2H delafossite AgAlO2 (temperature: 300) was studied in Boltzmann equation in PET-MAD (on a structure that the potential relaxed and DFT didn't), where its MFP below which phonons contribute 50% of κ_lat at 300 K (ML potential, BTE) equals 45.9 nm.

Within Boltzmann equation in PET-MAD (on a structure that the potential relaxed and DFT didn't), AlPO4 in Cmcm (temperature: 300) is found to have a MFP below which phonons contribute 50% of κ_lat at 300 K (ML potential, BTE) of 31.7 nm.

Rb3Lu3Te2S4 in P-3m1 (temperature: 300) was studied in Boltzmann equation in PET-MAD (on a structure that the potential relaxed and DFT didn't), where its MFP below which phonons contribute 50% of κ_lat at 300 K (ML potential, BTE) equals 16.9 nm.